First-principles data

At the HISS level, an In-vacancy defect close to the Al2O3-on-In0.5Ga0.5As(001) interface (In0.5Ga0.5As termination: As) (8.4 Å into the In0.5Ga0.5As from interface 2, the lower As-terminated (001) face of In0.5Ga0.5As against Al2O3, at a site bonded to 4 As) (remark: one site in one model; the same calculation in HSE06 missed its lab check) shows a (-2/-3) charge transition level above the VBM of In0.5Ga0.5As of 0.79 eV.